First-principles data

[PET-MAD-S 1.6 (machine-learned potential)] KAgPdBr4 (Pmmm): E_f = -0.94 eV/atom